Calculated properties

We ran hybrid DFT (HSE06) on N substituting for O (4-fold site) in NaMnGe2O6 (C2/c) (8.33% N) and found that its computed widest gap near the Fermi level is 2.267 eV, its computed gap between filled and empty levels is 2.267 eV, its net spin moment of the cell is 7 μB and its largest spin moment on one atom is 3.535 μB.
When trigonal BaSbAsO6 (P312) is calculated with hybrid DFT (HSE06), the computed widest gap near the Fermi level is 4.981 eV and the computed gap between filled and empty levels is 4.981 eV.
We ran hybrid DFT (HSE06) on monoclinic Ag2In2S3Se (C2) and found that its computed widest gap near the Fermi level is 1.389 eV and its computed gap between filled and empty levels is 1.389 eV.
We ran HSE06+D3(BJ) on Bi substituting for Se (next to 2 Pt and 1 Sn) in SnPtSe4 (C2/m) (1 in 24) and found that its computed widest gap near the Fermi level is 0.477 eV and its computed gap between filled and empty levels is 0.000 eV.
When the point defect O_{F} (next to 8 F, 1 La, 1 Na and 2 Sr) in trigonal NaSrLaF6 (P3) (5.56% O) is calculated with evGW0@r²SCAN (remark: doubtful), the computed widest gap near the Fermi level is 6.059 eV.
We ran PBEsol0 on the point defect Ba_{Sr}^0 (site 2 of 2) in orthorhombic BaSr3S4 (Cmmm) (48-atom cell) and found that its computed widest gap near the Fermi level is 3.878 eV and its computed gap between filled and empty levels is 3.878 eV.
We ran hybrid DFT (HSE06) on a neutral Pb vacancy (site 2 of 4) in Pb7HgTe8 (Pmmm) (32-atom cell) and found that its computed widest gap near the Fermi level is 0.506 eV and its computed gap between filled and empty levels is 0.000 eV.
When Sc3AlN4 (P2/m) is calculated with LAK, the computed widest gap near the Fermi level is 0.871 eV and the computed gap between filled and empty levels is 0.871 eV.
We ran hybrid DFT (HSE06) on the point defect V_{Cd}^0 (site 3 of 7) in monoclinic Cd7SSe2Te4 (Cm) (28-atom cell) (remark: doubtful: the run may have ended in a false, metastable or unconverged electronic or spin state) and found that its computed widest gap near the Fermi level is 1.297 eV and its computed gap between filled and empty levels is 0.000 eV.
We ran hybrid DFT (HSE06) on the point defect Cl_{Br} in tetragonal Rb2TeBr4I2 (I4/m) (1 in 20) and found that its computed widest gap near the Fermi level is 2.471 eV and its computed gap between filled and empty levels is 2.471 eV.
We ran DSH on Ir substituting for Ti in karrooite (MgTi2O5) (Cmcm) (1 in 12) and found that its computed widest gap near the Fermi level is 3.409 eV, its computed gap between filled and empty levels is 3.409 eV, its net spin moment of the cell is 1 μB and its largest spin moment on one atom is 0.722 μB. In experiments on undoped MgTi2O5 (Cmcm), the band gap is 3.6 eV (298 K).
We ran DFT-LDA on the point defect Cl_{Te} (site 5 of 6) in trigonal ZnCdTe2 (P3m1) (1 in 18) and found that its computed widest gap near the Fermi level is 0.453 eV and its computed gap between filled and empty levels is 0.000 eV.
When a sheet of NbSn3S8 is calculated with hybrid DFT (HSE06), the computed widest gap near the Fermi level is 0.529 eV.
When Ca substituting for Cu in Cu2HgSnTe4 (I-42m) (1 in 8) is calculated with hybrid DFT (HSE06), the computed widest gap near the Fermi level is 0.302 eV and the computed gap between filled and empty levels is 0.000 eV.
We ran hybrid DFT (HSE06) on Si substituting for Ga in Sr3Ga3Ge2TaO14 (P321) (1 in 6) and found that its computed widest gap near the Fermi level is 5.171 eV and its computed gap between filled and empty levels is 0.000 eV.
We ran TPSSh on triclinic InGa3TeSe3 (P1) and found that its computed widest gap near the Fermi level is 1.250 eV and its computed gap between filled and empty levels is 1.250 eV.
When the point defect Mo_{Ge} in alpha-quartz germanium dioxide (1 in 9) is calculated with optB86b-vdW+U, the computed widest gap near the Fermi level is 1.735 eV and the computed gap between filled and empty levels is 1.541 eV. In the lab, undoped GeO2 (hexagonal, quartz type, P3121) shows a band gap of 6.6 eV.
We ran DD-r²SCANH on the point defect S_{Se} (site 1 of 2) in orthorhombic BPSe4 (P222) (1 in 32) and found that its computed widest gap near the Fermi level is 2.938 eV and its computed gap between filled and empty levels is 2.938 eV.
We ran hybrid DFT (HSE06) on the point defect V_{In}^0 (site 3 of 8) in monoclinic In8PAs6Sb (Cm) (32-atom cell) and found that its computed widest gap near the Fermi level is 0.305 eV and its computed gap between filled and empty levels is 0.000 eV.
When a neutral P vacancy in In2PBi (I-42d) (32-atom cell) is calculated with hybrid DFT (HSE06), the computed widest gap near the Fermi level is 0.400 eV and the computed gap between filled and empty levels is 0.000 eV.
When Te (P3121) is calculated with DFT (r2SCAN), the computed widest gap near the Fermi level is 0.486 eV and the computed gap between filled and empty levels is 0.486 eV. As measured, it has a band gap of 0.33 eV (0 K).
When a neutral H vacancy (site 3 of 3) in NaH3O2 (Pbca) (48-atom cell) is calculated with HSE06+D3(BJ), the computed widest gap near the Fermi level is 2.926 eV, the computed gap between filled and empty levels is 2.607 eV and the net spin moment of the cell is 1 μB.
When Rh substituting for Cu in delafossite LaCuO2 (R-3m) (1 in 8) is calculated with DD-RSH-CAM (remark: doubtful), the computed widest gap near the Fermi level is 3.648 eV.
When hexagonal dipotassium diselenide (KSe) (P-62m) is calculated with hybrid DFT (HSE06), the computed widest gap near the Fermi level is 1.698 eV and the computed gap between filled and empty levels is 1.698 eV.